First-principles data

- Ni(dmap)2 adsorbed on Ni/Si-terminated NiSi(111), dmap: 1-dimethylamino-2-propoxide: detailed balance with unit sticking on rev-vdW-DF2 (remark: this method missed its lab check on binding energies; some starts fell apart, so it may be short-lived) log10 of the rate constant for desorption in s⁻¹ at 200 °C -32.1, log10 of the rate constant for desorption in s⁻¹ at 300 °C -23.5, log10 of the rate constant for desorption in s⁻¹ at 400 °C -17.5